[Sn(HPO4)(OH)(H2O)]- (solvent: water), distorted trigonal pyramidal, singlet, ligand bound by 1 phosphoryl O, protonated at phosphoryl O; ligand, in any protonation state: phosphate by ωB97M-V/SMD//B3LYP-D4 with no outer waters -> IAO charge on Sn 1.14 e, IAO fragment charge of the HPO4 ligand -1.64 e, IAO fragment charge of the hydroxido ligand -0.55 e, net charge on the water ligand from IAO population analysis 0.04 e, charge of the most positive hydrogen atom in the intrinsic atomic orbital basis 0.418 e